crystal & symmetry & functional & result \\
\hline
Ag2EuBaTe2F2 & P4mm, no. 99 & r2SCAN+SOC & orbital moment per Eu atom (M ∥ c) -0.009 Bohr magnetons; Eu orbital moment for magnetization along the a axis -0.011 Bohr magnetons \\
LiO3 & Imm2, no. 44 & r2SCAN meta-GGA & one-dimensional rms displacement of Li atoms at 0 K 0.096 Å; one-dimensional rms displacement of O atoms at 0 K 0.068 Å \\
neltnerite (Mn6CaSiO12) & - & r2SCAN+SOC & anisotropy constant K -0.31 MJ/m³; MAE -0.069 meV per magnetic atom \\
Pt2TaTi5 & P-4m2, no. 115 & r2SCAN meta-GGA & EFG tensor eigenvalue Vzz for Pt 4.11 ×10²¹ V/m²; EFG asymmetry parameter η at the Pt site 0.88 \\